Calculated properties

MgZn2S3 (Cmc21, orthorhombic)
functional: r²SCAN
maximum polar LO phonon wavenumber: 393 1/cm

Ba2HfO2S2 (I4/mmm, tetragonal)
functional: r²SCAN
phonon cut-off frequency ν_max: 632 1/cm
zone-center wavenumber ν_LO of the highest longitudinal mode: 453 1/cm
average phonon wavenumber: 211 1/cm
T_D derived from the average phonon frequency: 405 K
width of the largest phonon bandgap: 0 1/cm
zero-point energy: 39.2 meV/atom

CaCuSb (P63/mmc, hexagonal), p-type carriers
functional: r²SCAN with spin–orbit coupling
remark: The undoped crystal's own electrons and holes change the coefficient by 10 μV/K or more up to 10¹⁹ per cm³ at 300 K, up to 10²⁰ at 600 K and up to 10²⁰ at 900 K, and the second set's often at heavier doping and lower temperature too. Those values, of which some even have their sign reversed, hang on the overlap, and on giving electrons and holes the same relaxation time. r2SCAN can close a real gap. HSE06 gives these bands a gap of 0.11 eV
thermoelectric power (TEP) at 900 K with doping of 1e+18 per cubic centimetre: -9 uV/K
thermoelectric power (TEP) at 900 K with doping of 1e+19 per cubic centimetre: -3 uV/K
thermoelectric power (TEP) at 900 K with doping of 1e+20 per cubic centimetre: 49 uV/K

Th2AlH4 (I4/mcm, tetragonal)
functional: r²SCAN
formation energy per atom: -0.51 eV/atom

cubic perovskite RbMnCl3
functional: r²SCAN+U and HSE06
centre of the most intense infrared absorption band: 237 1/cm
integrated intensity of the strongest infrared absorption band: 442 km/mol
infrared intensity sum: 915 km/mol
maximum polar LO phonon wavenumber: 288 1/cm

CuPtTeO6 (C2/c, monoclinic), for T = 300 K
functional: r²SCAN
frequency at which the normalised accumulated lattice thermal conductivity reaches 50%: 70 1/cm
frequency at which the normalised accumulated lattice thermal conductivity reaches 90%: 168 1/cm

La3AgSiSe7 (P63)
functional: r²SCAN
remark: signs depend on the cell's orientation
piezoelectric constant d14: 3.2 pC/N
piezoelectric constant d15: 8.4 pC/N
piezoelectric constant d31: 6.1 pC/N
piezoelectric constant d33: -9.8 pC/N

BaPtSb (P-6m2, hexagonal)
functional: PBEsol with spin–orbit coupling
ħω_ph at 50% of cumulative ρ(77 K): 6.1 meV

HoWO4Cl (C2/m, monoclinic), p-type carriers
functional: r²SCAN with spin–orbit coupling
thermoelectric power (TEP) at 300 K with doping of 1e+18 per cubic centimetre: 718 uV/K
thermoelectric power (TEP) at 300 K with doping of 1e+19 per cubic centimetre: 520 uV/K
thermoelectric power (TEP) at 300 K with doping of 1e+20 per cubic centimetre: 320 uV/K
thermoelectric power (TEP) at 300 K with doping of 1e+21 per cubic centimetre: 110 uV/K

CdS (P63mc)
functional: r²SCAN+rVV10
formation energy per atom: -0.78 eV/atom
experiment: CdS (greenockite, P63mc): formation enthalpy -161.9 kJ/mol (298.15 K)

Se2F (P1, triclinic)
functional: r²SCAN
remark: signs depend on the cell's orientation
SHG coefficient d23: -9.25 pm/V
SHG coefficient d22: 5.35 pm/V
SHG coefficient d12: 4.94 pm/V
SHG coefficient d14: -0.99 pm/V

CrSbSe3 (Pnma, orthorhombic)
functional: r²SCAN+rVV10
one-dimensional rms displacement of Cr atoms at 298 K: 0.089 Å
one-dimensional rms displacement of Sb atoms at 298 K: 0.127 Å
one-dimensional rms displacement of Se atoms at 298 K: 0.099 Å

Sc2O2Te (I4/mmm, tetragonal), electrons in the conduction band
functional: HSE06 with spin–orbit coupling
maximum S²σ/τ at 300 K: 10 ×10¹⁰ W/(m K² s)
maximum S²σ/τ at 600 K: 20 ×10¹⁰ W/(m K² s)
maximum S²σ/τ at 900 K: 30 ×10¹⁰ W/(m K² s)

CsLuW2O8 (P2/c, monoclinic)
functional: r²SCAN
nearest-neighbour bond length d(W–O): 1.73 Å
nearest-neighbour bond length d(Lu–O): 2.26 Å
nearest-neighbour bond length d(Cs–O): 3.09 Å

Cs3ZnH5 (I4/mcm)
functional: r²SCAN
phonon cut-off frequency ν_max: 1516 1/cm
average phonon wavenumber: 469 1/cm
T_D derived from the average phonon frequency: 899 K
width of the largest phonon bandgap: 673 1/cm
zero-point energy: 87.2 meV/atom
c_v at 298 K: 0.325 J/g·K

Co2(AsO4)Cl (P21/m, monoclinic)
functional: r²SCAN+U
one-dimensional rms displacement of Co atoms at 298 K: 0.086 Å
one-dimensional rms displacement of As atoms at 298 K: 0.072 Å
one-dimensional rms displacement of O atoms at 298 K: 0.099 Å
one-dimensional rms displacement of Cl atoms at 298 K: 0.098 Å